First-principles data

LAK on r²SCAN geometries predicts that a Zn atom (bonded to 4 O; 3.68 Å from the defect) at an O vacancy (charge +2; the missing O was bonded to 3 In and 1 Zn; nearest metals Zn at 1.7 Å, In at 2.6 Å, In at 2.7 Å, In at 2.8 Å and Zn at 3.2 Å) in amorphous In-Zn oxide (In:Zn = 1:3) (remark: such values missed their lab check; a learned potential made the glass; includes a lasting rearrangement of the glass) has a ⁶⁷Zn C_Q of 17.1 MHz.
PBE0-D3(BJ)//ωB97X-D3(BJ) gives the gas-phase DEA pathway of SiCl<sub>3</sub>(SH) with SiCl<sub>3</sub>⁻ as the ionic fragment and SH as the neutral fragment (remark: not checked against measurements) a thermochemical threshold E<sub>th</sub>(0 K) of 0.92 eV.